Simulation summary

| crystal | symmetry | functional | formation energy [eV atom⁻¹] |
|---|---|---|---|
| rhombohedral Li2Si | R-3m, rhombohedral | r²SCAN | -0.23 |
| monoclinic Ge5Se4S | C2/m, monoclinic | r2SCAN+rVV10 | -0.16 |
| rhombohedral PtTe | R-3m, rhombohedral | r2SCAN+D4 | -0.38 |
| Fe3Ga3Si2 | P-1 | r²SCAN | -0.04 |
| hexagonal ZrCoGa | P-62m, hexagonal | r²SCAN | -0.53 |
| tetragonal MgHgSi2As4 | I-4, tetragonal | r²SCAN | -0.24 |
| YBiO3 | R3c | r2SCAN+rVV10 | -2.59 |
| hexagonal FeGe | P6/mmm, hexagonal | r²SCAN | 0.01 |